First-principles data

Compound & Space group & System & Functional & Remark & Solution energy E$_{sol}$ (elemental solute reference) [eV] \\
\hline
α-MoSi2 & I4/mmm & dilute Ru solute & r²SCAN & it replaces Mo; with a chemical potential of -1.41 eV for the replaced atom & -0.74 \\